Computed values

Formula & Symmetry & System & Theory & Remark & Substitution energy E$_{sub}$ [eV] \\
\hline
rhombohedral elemental bismuth & R$\bar{3}$m & substitutional Rh atom, 1 in 32 & MACE-MPA-0 (machine-learned potential) & - & 0.51 \\
rhombohedral O6 Ta3 W1 & R3 & substitutional vanadium on the Ta site (site 3 of 3), 1 in 12 & HSE06 & doubtful & -3.85 \\
trigonal Ge1 Pd2 & P31m & substitutional Bi on the Ge site (site 1 of 2), 1 in 9 & PET-OMat-S (machine-learned potential) & - & 1.75 \\
ZrCo5 & F-43m & Au substituting for Co (16-fold site), 1 in 20 & PBEsol & - & -0.49 \\
monoclinic Pb4 S5 Sn1 & C2/m & substitutional As on the S site (next to 5 Pb and 1 Sn), 1 in 15 & PBEsol & doubtful & 1.15 \\
tetragonal ditantalum silicide & I4/mcm & substitutional Ru on the Ta site, 1 in 16 & r²SCAN+SOC & - & 0.58 \\
orthorhombic Co1 Ir2 Mo1 & Cmcm & substitutional Rh on the Co site, 1 in 8 & r2SCAN & - & -0.43 \\
MoIr3 & P63/mmc & Mn substituting for Ir, 1 in 18 & PET-OMat-S (machine-learned potential) & - & 0.09 \\
FeAl3 & P42/mnm & Ru substituting for Fe, 1 in 8 & mBEEF & - & -0.92 \\
SbTeSe & C2/m & C substituting for Sb, 1 in 12 & LDA & doubtful: it includes the strain energy of another functional's geometry & 4.03 \\
Sc4Ru7Ge6 & Im-3m & Si substituting for Ge, 1 in 12 & HSE06 & doubtful: it includes the strain energy of another functional's geometry & -0.40 \\
orthorhombic iron pernitride & Pnnm & substitutional Zn on the Fe site, 1 in 8 & BLYP & doubtful: it includes the strain energy of another functional's geometry & 0.90 \\
hexagonal Ca1 Pt4 Sn2 Y1 & P$\bar{6}$m2 & substitutional Au on the Pt site (next to 3 Ca, 4 Pt, 3 Sn and 1 Y), 1 in 16 & HSE06 & - & 0.55 \\